- Cr2V5W5 (C2/m): r2SCAN mean atoms-in-molecules (AIM) charge on V 0.68 e, mean atoms-in-molecules (AIM) charge on W -0.71 e, mean atoms-in-molecules (AIM) charge on Cr 0.07 e
- Mg2HgF6 (P-31m): r2SCAN mean atoms-in-molecules (AIM) charge on Mg 1.79 e, mean atoms-in-molecules (AIM) charge on Hg 1.40 e, mean atoms-in-molecules (AIM) charge on F -0.83 e
- KAs (P212121): r2SCAN+rVV10 mean atoms-in-molecules (AIM) charge on K 0.76 e, mean atoms-in-molecules (AIM) charge on As -0.76 e
- Fe3Ga2Y (P6/mmm): r2SCAN mean atoms-in-molecules (AIM) charge on Y 1.63 e, mean atoms-in-molecules (AIM) charge on Fe -0.24 e, mean atoms-in-molecules (AIM) charge on Ga -0.46 e